According to LAK on r2SCAN geometries, an O atom (bonded to 2 In and 1 Zn at 1.86 to 2.06 Å) in InGaZnO4 in a low-density amorphous state at 5.53 g/cm³ (non-defective cell, melt-quench realization 8) (remark: such values missed their lab check; a learned potential made the glass) has a ¹⁷O C_Q of 4.76 MHz.